We ran r²SCAN on YSc2ZnO [P4/mmm] and found that its free-carrier plasma frequency is 3.00 eV, its square root of the mean-square Fermi velocity is 3.83 ×10⁵ m/s, its ρ0λ product is 20.8 ×10⁻¹⁶ Ω m², its smallest principal plasma frequency is 2.97 eV, its Drude plasma energy (maximum over directions) is 3.07 eV and its ρλ product along the best axis is 20.6 ×10⁻¹⁶ Ω m². When GdAl3 [R-3m] is calculated with r²SCAN, the free-carrier plasma frequency is 3.44 eV, the square root of the mean-square Fermi velocity is 5.25 ×10⁵ m/s, the ρ0λ product is 23.2 ×10⁻¹⁶ Ω m², the smallest principal plasma frequency is 3.43 eV, the Drude plasma energy (maximum over directions) is 3.46 eV and the ρλ product along the best axis is 23.1 ×10⁻¹⁶ Ω m².